First-principles data

We ran r2SCAN on HSE06 geometries on In on Hf's site next to interstitial Li in monoclinic HfO2 (P21/c) (charge -1, spin 1/2, about C1 symmetry, nucleus: Li with 4 O at 1.88 to 1.96 Å, 1 In at 2.42 Å and 1 Hf at 2.53 Å, part of the defect, 2.53 Å from the atom with the most spin) (remark: this charge is never the stable one) and found that its ⁷Li isotropic hyperfine coupling constant is -1.56 MHz, its anisotropic ⁷Li hyperfine constant b (A∥ = a + 2b) is 0.70 MHz, its ⁷Li quadrupolar coupling constant C_Q is -0.50 MHz and its atomic spin population (Voronoi partitioning) is 0.011 electrons. We ran HSE06 hybrid DFT on Li on Al's site next to O on N's site in wurtzite AlN (P63mc) (charge 0, spin 1/2, about Cs symmetry, nucleus: Li with 3 N at 1.92 to 2.35 Å and 1 O at 2.03 Å, part of the defect, 2.35 Å from the atom with the most spin) and found that its ⁷Li isotropic hyperfine coupling constant is -8.11 MHz, its anisotropic ⁷Li hyperfine constant b (A∥ = a + 2b) is 2.70 MHz, its atomic spin population (Voronoi partitioning) is 0.023 electrons, its local s-channel spin population (PAW-sphere projection) is -0.001 electrons and its local p-channel spin population (PAW-sphere projection) is 0.002 electrons. When Ti replacing Ga paired with Li replacing Ga (TiGa–LiGa) in monoclinic gallium(III) oxide (charge +1, spin 1, on the Ga site with 4 O at a mean 1.84 Å and the Ga site with 6 O at a mean 2.00 Å, about C1 symmetry, nucleus: Li with 4 O at 1.84 to 1.95 Å, part of the defect, 1.93 Å from the atom with the most spin) is calculated with DD-PBE0 on HSE06 geometries, the ⁷Li isotropic hyperfine coupling constant is -2.98 MHz, the anisotropic ⁷Li hyperfine constant b (A∥ = a + 2b) is -1.22 MHz, the ⁷Li quadrupolar coupling constant C_Q is 0.17 MHz and the atomic spin population (Voronoi partitioning) is -0.006 electrons. When Na replacing Mg paired with Li replacing Mg (NaMg–LiMg) in MgO (magnesium oxide) (Fm-3m, No. 225) (charge 0, spin 1, about C2v symmetry, nucleus: Li with 4 O at 1.96 to 2.11 Å, part of the defect, 2.4 Å from the atom with the most spin) is calculated with PBEsol on HSE06 geometries (remark: HSE06, which gave the structure, may spread the hole too far), the ⁷Li isotropic hyperfine coupling constant is -1.77 MHz, the anisotropic ⁷Li hyperfine constant b (A∥ = a + 2b) is -0.32 MHz, the ⁷Li quadrupolar coupling constant C_Q is -0.07 MHz and the atomic spin population (Voronoi partitioning) is 0.001 electrons.